First-principles data

At the r2SCAN meta-GGA level, PdPt6Ge (Fmmm) shows a cell volume per atom of 15.2 Å³/atom.
According to r2SCAN meta-GGA, Zr5Fe6Al (Immm) has a cell volume per atom of 16.4 Å³/atom.